First-principles data

## Cu6In5AlO12 (space group P-31m)
r²SCAN+U results
elastic shear modulus: 44 GPa
Young's modulus E: 119 GPa

## TiW6Re3 (space group R-3m)
r2SCAN meta-GGA results
elastic shear modulus: 163 GPa
Young's modulus E: 418 GPa

## Na2PbNiO4 (space group C2/m)
r²SCAN+U results
elastic shear modulus: 61.2 GPa
Young's modulus E: 153 GPa

## TaOsP (space group Pnma)
r2SCAN meta-GGA results
elastic shear modulus: 114 GPa
Young's modulus E: 304 GPa